Computed values

According to PBEsol, ScLaNa$_2$Te$_4$ (P2/m) (with the lattice vectors of Na$_2$YScTe$_4$) has a mean distance to the nearest neighbour of 3.013 Å and a mean distance from the La site to its 6 nearest neighbours of 3.120 Å.